DFT results

* KPb<sub>2</sub>Br<sub>5</sub> (#140), CB electrons: r²SCAN + SOC Seebeck coefficient at 600 K (doping 1e+18 per cm³) -606 μV/K, Seebeck coefficient at 600 K (doping 1e+19 per cm³) -409 μV/K, Seebeck coefficient at 600 K (doping 1e+20 per cm³) -217 μV/K, Seebeck coefficient at 600 K (doping 1e+21 per cm³) -78 μV/K
* AgZnInSe<sub>3</sub> (#8), p-type carriers: r²SCAN + SOC (remark: The undoped crystal's own electrons and holes change the coefficient by 10 μV/K or more up to 10¹⁹ per cm³ at 600 K and up to 10¹⁹ at 900 K, and the second set's often at heavier doping and lower temperature too. Those values, of which some even have their sign reversed, hang on the gap, and on giving electrons and holes the same relaxation time. r2SCAN usually makes a gap too narrow. HSE06 gives these bands a gap of 0.93 eV) Seebeck coefficient at 600 K (doping 1e+18 per cm³) 144 μV/K, Seebeck coefficient at 600 K (doping 1e+19 per cm³) 421 μV/K, Seebeck coefficient at 600 K (doping 1e+20 per cm³) 235 μV/K, Seebeck coefficient at 600 K (doping 1e+21 per cm³) 63 μV/K
* MgS (R3m), holes: HSE06 + SOC Seebeck coefficient at 600 K (doping 1e+18 per cm³) 756 μV/K, Seebeck coefficient at 600 K (doping 1e+19 per cm³) 559 μV/K, Seebeck coefficient at 600 K (doping 1e+20 per cm³) 364 μV/K, Seebeck coefficient at 600 K (doping 1e+21 per cm³) 191 μV/K
* barium calcium tungsten oxide (#12), p-type carriers: HSE06 + SOC Seebeck coefficient at 600 K (doping 1e+18 per cm³) 841 μV/K, Seebeck coefficient at 600 K (doping 1e+19 per cm³) 643 μV/K, Seebeck coefficient at 600 K (doping 1e+20 per cm³) 444 μV/K, Seebeck coefficient at 600 K (doping 1e+21 per cm³) 246 μV/K
* Cs<sub>2</sub>MgH<sub>4</sub> (#139), CB electrons: HSE06 + SOC Seebeck coefficient at 600 K (doping 1e+18 per cm³) -608 μV/K, Seebeck coefficient at 600 K (doping 1e+19 per cm³) -411 μV/K, Seebeck coefficient at 600 K (doping 1e+20 per cm³) -224 μV/K, Seebeck coefficient at 600 K (doping 1e+21 per cm³) -94 μV/K
* Ta2NiS5 (Cmcm), electrons: r²SCAN + SOC (remark: The undoped crystal's own electrons and holes change the coefficient by 10 μV/K or more up to 10²⁰ per cm³ at 300 K, up to 10²¹ at 600 K and up to 10²¹ at 900 K, and the second set's often at heavier doping and lower temperature too. Those values hang on the gap, and on giving electrons and holes the same relaxation time. r2SCAN usually makes a gap too narrow. HSE06 gives these bands a gap of 0.46 eV) Seebeck coefficient at 600 K (doping 1e+18 per cm³) -12 μV/K, Seebeck coefficient at 600 K (doping 1e+19 per cm³) -15 μV/K, Seebeck coefficient at 600 K (doping 1e+20 per cm³) -42 μV/K, Seebeck coefficient at 600 K (doping 1e+21 per cm³) -81 μV/K
* Ba<sub>2</sub>Zn<sub>3</sub>As<sub>2</sub>O<sub>2</sub> (#139), p-type carriers: HSE06 + SOC Seebeck coefficient at 600 K (doping 1e+18 per cm³) 556 μV/K, Seebeck coefficient at 600 K (doping 1e+19 per cm³) 362 μV/K, Seebeck coefficient at 600 K (doping 1e+20 per cm³) 191 μV/K, Seebeck coefficient at 600 K (doping 1e+21 per cm³) 73 μV/K
* Y3SbO3 (C2/m), holes: HSE06 + SOC Seebeck coefficient at 600 K (doping 1e+18 per cm³) 605 μV/K, Seebeck coefficient at 600 K (doping 1e+19 per cm³) 407 μV/K, Seebeck coefficient at 600 K (doping 1e+20 per cm³) 214 μV/K, Seebeck coefficient at 600 K (doping 1e+21 per cm³) 56 μV/K
* LaCuW2O8 (P-1), electrons: r²SCAN + SOC (remark: The undoped crystal's own electrons and holes change the coefficient by 10 μV/K or more up to 10¹⁸ per cm³ at 900 K, and the second set's often at heavier doping and lower temperature too. Those values hang on the gap, and on giving electrons and holes the same relaxation time. r2SCAN usually makes a gap too narrow. HSE06 gives these bands a gap of 2.64 eV) Seebeck coefficient at 600 K (doping 1e+18 per cm³) -741 μV/K, Seebeck coefficient at 600 K (doping 1e+19 per cm³) -543 μV/K, Seebeck coefficient at 600 K (doping 1e+20 per cm³) -344 μV/K, Seebeck coefficient at 600 K (doping 1e+21 per cm³) -138 μV/K
* CaBiO<sub>3</sub> (#146), p-type carriers: HSE06 + SOC (remark: The holes are so heavy that they may hop rather than move in bands, which the calculation assumes) Seebeck coefficient at 600 K (doping 1e+18 per cm³) 831 μV/K, Seebeck coefficient at 600 K (doping 1e+19 per cm³) 633 μV/K, Seebeck coefficient at 600 K (doping 1e+20 per cm³) 434 μV/K, Seebeck coefficient at 600 K (doping 1e+21 per cm³) 235 μV/K
* Ba<sub>3</sub>Sc(CO<sub>3</sub>)F<sub>7</sub> (#63), p-type carriers: r²SCAN + SOC (remark: The holes are so heavy that they may hop rather than move in bands, which the calculation assumes) Seebeck coefficient at 600 K (doping 1e+18 per cm³) 783 μV/K, Seebeck coefficient at 600 K (doping 1e+19 per cm³) 585 μV/K, Seebeck coefficient at 600 K (doping 1e+20 per cm³) 386 μV/K, Seebeck coefficient at 600 K (doping 1e+21 per cm³) 180 μV/K
* Mg<sub>2</sub>AsN<sub>3</sub> (#36), p-type carriers: HSE06 + SOC Seebeck coefficient at 600 K (doping 1e+18 per cm³) 741 μV/K, Seebeck coefficient at 600 K (doping 1e+19 per cm³) 543 μV/K, Seebeck coefficient at 600 K (doping 1e+20 per cm³) 347 μV/K, Seebeck coefficient at 600 K (doping 1e+21 per cm³) 171 μV/K